Calculated properties

Calculations on CS2 (space group P42/mnm) with DFT-LDA (remark: doubtful) yield a hole conductivity effective mass (directional harmonic mean) of 0.967 m_e.